Calculated properties

- Mo2Sb3 (C2/m), (100) surface, 5.9 Å film: GGA-PBEsol vacuum work function 4.9 eV
- mercury zinc selenide HgZnSe2 (No. 122), (110) face, 10.4 Å thin film: r²SCAN E_vac − E_CBM 4.5 eV
- lanthanum lutetium oxide (No. 62), Hf_{Lu}, substitution level 1/8: r²SCAN theoretical max. energy gap near E_F 4.122 eV, theoretical energy gap between occupied and unoccupied states 0.286 eV [observed: undoped LaLuO3 (perovskite, Pnma): optical gap 5.6 eV]
- Zr2Ti2Zn2GaSi (C222): r²SCAN electronic density of states near the Fermi level (within about 0.4 eV) 0.677 states/eV per atom